Calculated properties

amorphous InGaZnO4 cooled from the melt at 270 K/ps, O atom (bonded to 2 In and 2 Ga; to 1 In and 2 Ga without the defect; 3.60 Å from the defect) at interstitial H (charge -1; as a hydroxyl; nearest metals Zn at 2.6 Å, In at 2.7 Å, In at 2.7 Å, In at 2.7 Å and In at 2.9 Å)
functional: r2SCAN meta-GGA
remark: not checked against measurements; a learned potential made the glass; it may ionize in a larger cell; metals trap two of the electrons, and in HSE06 such forms are almost never as stable as charge +1; without the cell's charged background, about 0.2 eV higher per unit of positive charge; with the core hole its sign may differ
initial-state O 1s binding-energy shift (relative to its element's mean in the defect-free film): -0.39 eV
initial-state O 1s binding-energy shift (relative to the same atom without the defect): -0.15 eV